Computed values

crystal; symmetry; case; functional; remark; O 1s core-level shift with respect to the site-averaged pristine bulk value [eV]
indium gallium zinc oxide; P2/m; Si substitutional on Ga neighboring interstitial O, Ga and Zn ordered in rows, charge +1, on the O site with 1 Ga at 1.94 Å and 3 In at 2.21 to 2.23 Å, atom: O with 1 O at 1.44 Å, 1 Si at 1.76 Å and 1 In at 2.26 Å, part of the defect; PBEsol ΔSCF on r2SCAN geometries; such values missed their lab check; 2.42